Calculated properties

Within B1WC, Tl4InP3S3 in Pmm2 (remark: doubtful: it includes the strain energy of another functional's geometry) is found to have an energy of mixing from In5P3S3 and Tl5P3S3 in the Pmm2 structure of 8.808 meV/atom.